{"formula": "Ba2LuInO5", "sg": "Cm", "xc": "HSE06", "average distance between Lu and its 5 nearest neighbours [Å]": 2.180, "average distance between In and its 5 nearest neighbours [Å]": 2.153}